Simulation summary

We ran r2SCAN+rVV10 on Ga4AlPN6 (space group R3) (at the lattice parameters of Ga4AlBN6) and found that its conduction-band effective mass is 0.80 m₀.